* NbMoN2 in P-6m2, (0001) in-plane biaxial strain of +1%: PBEsol density of states within about 0.2 eV of the Fermi energy 0.440 states/eV per atom, average Fermi velocity 4.036 10⁵ m/s, strain energy 4.342 meV atom⁻¹, mean in-plane stress σ∥ (positive = tensile) 6.898 GPa
* BiNbSe4 in Cmmm: rSCAN (remark: doubtful) density of states within about 0.2 eV of the Fermi energy 0.220 states/eV per atom
* La2FeAlO6 in P4/mmm: r2SCAN density of states within about 0.2 eV of the Fermi energy 0.233 states/eV per atom, spin polarisation of the electronic states near the Fermi level -52.44 %
* rock-salt vanadium carbide, (001) in-plane biaxial strain of +1%: SCAN density of states within about 0.2 eV of the Fermi energy 0.551 states/eV per atom, average Fermi velocity 4.818 10⁵ m/s, strain energy 4.628 meV atom⁻¹, mean in-plane stress σ∥ (positive = tensile) 8.101 GPa
* Mg3CO in Cmme, under 8 GPa: LDA density of states within about 0.2 eV of the Fermi energy 0.097 states/eV per atom
* Zn2SeTe in R-3m: MS2 density of states within about 0.2 eV of the Fermi energy 0.279 states/eV per atom, average Fermi velocity 6.677 10⁵ m/s
* titanium arsenide in Fm-3m, (001) in-plane biaxial strain of -4.5%: LDA density of states within about 0.2 eV of the Fermi energy 0.722 states/eV per atom, average Fermi velocity 4.610 10⁵ m/s
* ErZn5 in P6/mmm: r2SCAN (remark: doubtful) density of states within about 0.2 eV of the Fermi energy 0.801 states/eV per atom
* L10 PtPd in P4/mmm: PBE density of states within about 0.2 eV of the Fermi energy 1.806 states/eV per atom, average Fermi velocity 3.344 10⁵ m/s
* CoPdSi2 in P2_1, (001) in-plane biaxial strain of -3%: PBEsol density of states within about 0.2 eV of the Fermi energy 0.397 states/eV per atom, strain energy 14.62 meV atom⁻¹, mean in-plane stress σ∥ (positive = tensile) -6.171 GPa
* HfWO4 in P4/mmm, (110) in-plane biaxial strain of +2%: PBE density of states within about 0.2 eV of the Fermi energy 0.881 states/eV per atom, strain energy 14.96 meV atom⁻¹, mean in-plane stress σ∥ (positive = tensile) 10.34 GPa
* HfTi2Si2 in I4/mmm: r2SCAN+rVV10 density of states within about 0.2 eV of the Fermi energy 0.614 states/eV per atom